Calculated properties

AlNi₈Si₂ [R3̄c] | r²SCAN | magnetic moment: 0.00 μB per atom
Sc₂LiO₃ [Cmmm] | r²SCAN | magnetic moment: 0.00 μB per atom